Calculated properties

SiMe3(OH) adsorbed on α-cristobalite SiO2(101) with 4.9 single silanols per nm², coverage 0.61 per nm², intact
functional: RPBE-D3//r2SCAN+rVV10
remark: the same calculation in r2SCAN+rVV10 missed its lab check
adsorption energy (negative if bound): -0.81 eV

SiMe3F adsorbed on Si(111), with one H on each top Si atom, coverage 0.87 per nm², intact
functional: RPBE-D3//r2SCAN+rVV10
remark: not checked against measurements
adsorption energy (negative if bound): -0.29 eV

C$_{2}$H$_{4}$(ads) on a-Al$_{2}$O$_{3}$, OH site density 7.2 /nm², coverage 0.90 per nm², intact
functional: r2SCAN+rVV10
remark: not checked against measurements; one small patch, and a learned potential made the glass; the surface is metastable, as it has a lower form
adsorption energy (negative if bound): -0.46 eV

TaCl$_{5}$ on F-terminated monoclinic HfO$_{2}$($\bar{1}$11), 18.3 F per nm², coverage 0.76 per nm², intact
functional: r2SCAN+rVV10
remark: not checked against measurements; partly dissociated, with a bond stretched by over 18%; the surface is metastable, as it has a lower form; a bond of the surface opens
adsorption energy (negative if bound): -1.20 eV

C2H2 adsorbed on Ru(0001), with a full layer of H in fcc hollows, coverage 0.99 per nm², intact
functional: r2SCAN+rVV10
remark: not checked against measurements; at best metastable, as a reacted form is lower in r2SCAN+rVV10; a bond of the surface opens
adsorption energy (negative if bound): -1.58 eV